First-principles data

formula & symmetry & case & functional & remark & result \\
\hline
trigonal Cd$_{2}$ZnS$_{3}$ & P3m1, no. 156 & - & r2SCAN & - & hole conductivity effective mass (directional harmonic mean) 0.381 mₑ \\
tetragonal Sr$_{2}$HfSnO$_{6}$ & P4/mmm, no. 123 & - & PBE & doubtful: it includes the strain energy of another functional's geometry & ΔE$_{f}$ -2.73 eV atom⁻¹ \\
tetragonal vanadium dioxide & I4$_{1}$/amd, no. 141 & keeping the HfO$_{2}$ lattice & PBE & - & mean nearest-neighbour (NN) spacing 2.020 Å; mean V-site bond distance (CN = 6) 2.072 Å \\
GeBiGaTe4 & - & sheet, on the lattice of GeBiSbTe4 & r2SCAN & - & density of states within about 0.2 eV of the Fermi energy 0.269 states/eV per atom \\
CrCoNi2B4 & Pm & -1.5% biaxial strain in the (001) plane & PBEsol & - & density of states within about 0.2 eV of the Fermi energy 0.523 states/eV per atom; E(ε) − E(0) 4.440 meV per atom; direction-averaged in-plane stress σ$_{ip}$ (positive for tension) -5.920 GPa \\
zinc aluminate spinel & - & -1.6% uniaxial deformation along [001] & PBEsol & - & computed smallest direct gap 3.885 eV \\
monoclinic GaAlO$_{3}$ & Cm, no. 8 & +2.25% equibiaxial strain in (001), other strain components zero & PBEsol & doubtful & hole conductivity effective mass (directional harmonic mean) 5.327 mₑ \\
rhombohedral BAlNP & R3m, no. 160 & +2% equibiaxial strain in (0001), other strain components zero & SevenNet-l3i5 (machine-learned potential) & - & E(ε) − E(0) 10.05 meV per atom; direction-averaged in-plane stress σ$_{ip}$ (positive for tension) 6.642 GPa \\
trigonal Cu$_{2}$GaAlO$_{4}$ & P$\bar{3}$m1, no. 164 & - & PBE & - & static dielectric constant κ 10.1 \\
tetragonal magnesium oxide & P4$_{2}$/mnm, no. 136 & - & PET-MAD-S 1.6 (machine-learned potential) & - & elastic stiffness coefficient c$_{44}$ 46.46 GPa \\
trigonal TiNbAlC & P$\bar{3}$m1, no. 164 & +0.75% (0001) biaxial strain & PET-MAD-S 1.6 (machine-learned potential) & - & mean atomic volume 14.4 Å³/atom \\
NaMgAs & P4/nmm & +1.5% uniaxial strain along [001] & HSE06@PBE & - & computed smallest direct gap 1.577 eV \\